Calculated properties

crystal & symmetry & theory & c$_{44}$ [GPa] & ν$_{VRH}$ & v$_L$ (polycrystal) [km s⁻¹] & transverse wave speed c$_T$ in a polycrystalline solid [km s⁻¹] & Debye temperature from elastic constants [K] \\
\hline
BaMg2Cu2 & I4/mmm & PET-OMat-S (machine-learned potential) & 20.50 & 0.315 & 3.630 & 1.885 & 218.2 \\
GaMn$_3$Hf$_2$ & R$\bar{3}$m & PET-OMat-S (machine-learned potential) & 68.81 & 0.307 & 4.662 & 2.460 & 335.2 \\